formula	space group	system	theory	electron affinity χ [eV]
beta-plumbic oxide	P4$_{2}$/mnm	(001) surface plane, film thickness 3.4 Å	hybrid DFT (HSE06)	6.55
C1 K1 N1 O1	R3m	(11$\bar{2}$0) surface plane, film thickness 6.2 Å	HLE17	1.52